{"compound": "5-cation-layer unsupported (011) slab of polar Pmn2_1 HfO2", "system": "indexed on a 3.4 × 5.1 × 3.8 Å cell, with 1 × (OH⁻ added on the positive face and H⁺ added on the negative face) per 43 Å² cell, faces named by its polarization as cut", "method": "r2SCAN+rVV10", "remark": "not checked against measurements; the film left that phase as it relaxed, and what it became depends on the search", "surface excess energy per unit area relative to the parent crystal and gaseous H2O at 0 K, averaged over both sides [J m⁻²]": 1.119, "formation energy relative to monoclinic P21/c bulk and gas-phase H2O at 0 K [meV per cation]": 413.4}
{"compound": "freestanding ZrO2 membrane with (001) faces and 2 cation layers, derived from the polar oIII polymorph (Pca2_1)", "system": "polar axis along c, uptake of 2 H2O per face per 27 Å² cell, face polarity as cut", "method": "HSE06 on r2SCAN+rVV10 geometries", "remark": "not checked against measurements; the film left that phase as it relaxed, and what it became depends on the search", "surface excess energy per unit area relative to the parent crystal and gaseous H2O at 0 K, averaged over both sides [J m⁻²]": -0.122, "formation energy relative to monoclinic P21/c bulk and gas-phase H2O at 0 K [meV per cation]": -39.0}
{"compound": "freestanding (001)-oriented tetragonal Hf0.5Zr0.5O2 (P42/nmc) thin film with a thickness of 6 cation layers", "system": "indices in the a, b, c = 3.6, 3.6, 5.2 Å setting, Hf/Zr alternating plane by plane, after adsorption of 4 H2O per side per 26 Å² cell", "method": "one-shot HSE06 on r2SCAN+rVV10 orbitals and geometries", "remark": "not checked against measurements; the film left that phase as it relaxed, and what it became depends on the search", "surface excess energy per unit area relative to the parent crystal and gaseous H2O at 0 K, averaged over both sides [J m⁻²]": -0.855, "formation energy relative to monoclinic P21/c bulk and gas-phase H2O at 0 K [meV per cation]": -102.4}